Calculated properties

## CoMnZr12Te4 in P-62m
GGA-PBE results
remark: doubtful: it includes the strain energy of another functional's geometry
formation energy: -0.53 eV per atom